DFT results

* (100) anatase TiO<sub>2</sub> surface, 5.7 Å film: GGA-PBEsol electron affinity 4.74 eV; vs expt.: TiO2 (anatase, I41/amd): electron affinity = 3.9 eV
* (101) alpha-cristobalite-like CO<sub>2</sub> surface, 9.9 Å film: r²SCAN electron affinity 4.34 eV